Simulation summary

Pd5RuNb2 (Pbam) / DFT-PBEsol / electronic DOS in a window of about ±0.4 eV centered on the Fermi energy 0.632 states/eV per atom
Y4As3Te (Pmmm), Se_Te defect, 1-in-4 replacement / DFT-PBEsol / electronic DOS in a window of about ±0.4 eV centered on the Fermi energy 0.240 states/eV per atom
CuAg4 (I4/mmm), Au_Ag defect (next to 8 Ag and 4 Cu), 1-in-20 replacement / HISS / electronic DOS in a window of about ±0.4 eV centered on the Fermi energy 0.218 states/eV per atom
GaIn6 (C2/m), Si_In defect (next to 2 Ga and 10 In), 1-in-24 replacement / DFT-HSE06 (remark: doubtful) / electronic DOS in a window of about ±0.4 eV centered on the Fermi energy 0.381 states/eV per atom
Ga5N3P2 (R3m), neutral P_Ga defect (site 3 of 5), periodic cell with 30 atoms / DFT-HSE06 / electronic DOS in a window of about ±0.4 eV centered on the Fermi energy 0.019 states/eV per atom
rocksalt InAs (Fm-3m), Si_As defect, doped with 12.5% silicon / DFT-PBEsol / electronic DOS in a window of about ±0.4 eV centered on the Fermi energy 0.503 states/eV per atom
Sc2PTe2, Cl substituting for Te in a sheet, 4.17% Cl / SG4 / electronic DOS in a window of about ±0.4 eV centered on the Fermi energy 0.363 states/eV per atom
FeCaSrBaO6 (F-43m) / DFT-r2SCAN / electronic DOS in a window of about ±0.4 eV centered on the Fermi energy 0.357 states/eV per atom / spin polarization P close to the Fermi level -87.10 % / highest spin moment of any atom 2.395 μB